First-principles data

| formula | symmetry | system | theory | remark | result |
|---|---|---|---|---|---|
| BaCuSn2(001) slab | Cmcm, #63 | 6.9 Å film | vdW-DF-C09 | - | surface energy γ 1.01 J m-2 |
| BMg3N3 | P4/mmm, #123 | - | DD-PBE0 | - | theoretical maximum bandgap in the neighbourhood of the Fermi energy 1.711 eV; theoretical energy gap between occupied and unoccupied states 1.711 eV |
| Sc2Au2Zn3 | C2/m | (100) surface, 8.8 Å film | r2SCAN+rVV10 | - | mean density of states in a window of roughly ±0.2 eV centred on E_F 0.680 states/eV per atom |
| Au3In2Ni2Pd2 | Cm, #8 | - | SOGGA | - | formation energy -0.21 eV atom⁻¹ |
| Cd2HgSe2Te | Cm, #8 | arsenic substituting for selenium (site 3 of 4), 1 in 12 | r²SCAN | - | theoretical maximum bandgap in the neighbourhood of the Fermi energy 0.381 eV; theoretical energy gap between occupied and unoccupied states 0.000 eV |
| BaBiCl3I3Li | P1, #1 | - | HSE | - | theoretical VBM–CBM gap 3.36 eV |
| TiTaMo2Al8 | Imm2 | neutral Al vacancy (next to 6 Al, 3 Mo, 1 Ta and 2 Ti), 36-atom cell, from the pure elements | MACE-MPA-0 (machine-learned potential) | - | E_f 1.88 eV |
| Bi2Sb2SeTe5 | Cm, #8 | bromine substituting for tellurium (site 3 of 5), 1 in 15 | rev-vdW-DF2 | - | lattice parameter along the a axis 7.520 Å; cell length b 4.399 Å; c 19.91 Å; doped-site bond distance d_avg, averaged over the 3 nearest neighbours 3.130 Å; change in average atomic volume -0.248 % |
| LiBa2CuP2 | P-6m2 | - | SevenNet-l3i5 (machine-learned potential) | - | lowest zone-centre optic mode frequency (negative when imaginary) 62.65 1/cm |
| Al3GaPt10Y2 | Amm2, #38 | - | r²SCAN | - | formation energy -1.09 eV atom⁻¹ |
| GeSbTa | - | slab model of the (100) surface, about 7 Å thick (on the ordered crystal's own axes), with Nb for the outermost Ta | HSE | - | theoretical VBM–CBM gap 0.00 eV |
| La4ScY4 | I4/mmm, #139 | - | PBEsol+SOC | - | mean density of states in a window of roughly ±0.2 eV centred on E_F 1.742 states/eV per atom |
| CY3(11-20) slab | R-3m, #166 | 8.9 Å film | PET-OMAD-S (machine-learned potential) | - | surface energy γ 1.11 J m-2 |
| Ga4In2P5Sb | Cm, #8 | neutral indium vacancy defect (next to 4 P), 36-atom cell | GGA-PBEsol | doubtful | total spin moment m_s of the cell 0.437 μ_B; maximum spin magnetic moment on a single atom 0.058 μ_B |
| Ca4Mg3(10-10) slab | R-3, #148 | 8.6 Å film | r²SCAN | - | mean density of states in a window of roughly ±0.2 eV centred on E_F 0.897 states/eV per atom |
| AlC2Ta2Zr3 | P3m1, #156 | gallium substituting for aluminum, 1 in 4 | r²SCAN | - | substitutional energy -0.13 eV |
| Al3Ge2NiY3 | P31m, #157 | neutral yttrium vacancy defect, 27-atom cell | HSE | - | mean density of states in a window of roughly ±0.4 eV centred on E_F 0.339 states/eV per atom |
| AlGaMgS2SeTe | P1, #1 | - | GGA-PBEsol | - | bulk modulus B_0 37 GPa |
| α-Cu3V2O8 | P-1 | Cr substituting for Cu (4-fold site), 1 in 6 | r2SCAN+rVV10 | doubtful: it includes the strain energy of another functional's geometry | substitutional energy -2.32 eV |
| AlGaS3 | Cmc2_1, #36 | nanosheet, 1 layer | DFT-LDA | - | theoretical E_g^dir 2.896 eV |
| HfMoNbO8Ti | P2, #3 | - | HSE | - | theoretical VBM–CBM gap 1.20 eV |
| Y2TaNbN4O2 | Pm | - | HSE | - | average distance between Nb and its 5 nearest neighbours 1.997 Å; average distance between Ta and its 5 nearest neighbours 1.996 Å |
| KS2Sm | R-3m, #166 | yttrium substituting for samarium, 1 in 7 | GGA-PBEsol | - | lattice parameter along the a axis 4.093 Å; c 21.60 Å; doped-site bond distance d_avg, averaged over the 6 nearest neighbours 2.743 Å; change in average atomic volume -0.599 % |
| IrMo3 | Pm-3n, #223 | tantalum substituting for molybdenum, 4.17% Ta | HSE | doubtful: the cells may differ in a second way, such as a distortion that only some of them made, so their differences needn't come from the stated change | mean density of states in a window of roughly ±0.4 eV centred on E_F 0.782 states/eV per atom |
| C4MoTiZr2 | P-1, #2 | phosphorus substituting for carbon (next to 2 Mo, 1 Ti and 3 Zr), 1 in 16 | HSE | - | mean density of states in a window of roughly ±0.4 eV centred on E_F 0.204 states/eV per atom |
| GaPt4Zn3 | C2/m, #12 | - | r2SCAN+D3(BJ) | - | mean density of states in a window of roughly ±0.4 eV centred on E_F 0.204 states/eV per atom |
| Ba2NiO4 | I4/mmm, #139 | neutral oxygen vacancy defect (next to 1 Ni), 35-atom cell | r²SCAN | - | mean outward displacement of first-shell atoms from the defect site 0.250 Å; greatest distance moved by any host atom 0.250 Å |
| Mo2S16TiW4Zr | Amm2, #38 | - | r2SCAN+rVV10 | - | mean density of states in a window of roughly ±0.4 eV centred on E_F 0.247 states/eV per atom; energy relative to the composition-weighted average of W2TiMoS8 and W2ZrMoS8 in their Pmm2 forms 0.707 meV/atom |
| In9Ir2Sr | P6/mmm, #191 | neutral indium vacancy defect (10-fold site), 36-atom cell | N12 | - | mean density of states in a window of roughly ±0.4 eV centred on E_F 0.330 states/eV per atom |
| AlCdSbSe(11-20) slab | R3m, #160 | 10.8 Å film | GGA-PBEsol | - | conduction band minimum below the vacuum level 4.02 eV |
| IrSiTi | Pnma, #62 | - | r²SCAN | - | atomic volume 14.5 Å³/atom |
| SrIrZn2 | R-3m | (11-20) surface, 10.7 Å film | GGA-PBEsol | - | work function Φ 3.66 eV |